Task: estimate the HSE06 result for an Al–B defect pair (Al$_{Si}$–B$_{C}$) in 4H-SiC (P6$_3$mc, no. 186) (4H polytype, charge -1, spin 1/2, on the hexagonal site of Si and the quasi-cubic site of C, about Cs symmetry, nucleus: C with 3 Si at 1.85 to 1.86 Å and 1 Al at 1.96 Å, 3.27 Å from the atom with the most spin, mean of 2 alike).
Answer: A$_{iso}$(¹³C) 11.4 MHz, dipolar part of the ¹³C hyperfine interaction, (A∥ − A$_{iso}$)/2 4.74 MHz, net unpaired spin inside the atomic Voronoi polyhedron 0.042 electrons, s-orbital spin population in the atom's PAW sphere 0.003 electrons and p-projected spin magnetization within the atom's PAW sphere 0.025 electrons

Task: estimate the PBEsol on HSE06 geometries result for a N–Sn defect pair (N$_{C}$–Sn$_{C}$) in C (Fd$\bar{3}$m, no. 227) (charge 0, spin 1/2, about Cs symmetry, nucleus: C with 4 C at 1.54 to 1.55 Å, 2.52 Å from the atom with the most spin, mean of 2 alike).
Answer: A$_{iso}$(¹³C) 11.7 MHz, dipolar part of the ¹³C hyperfine interaction, (A∥ − A$_{iso}$)/2 1.13 MHz and net unpaired spin inside the atomic Voronoi polyhedron 0.009 electrons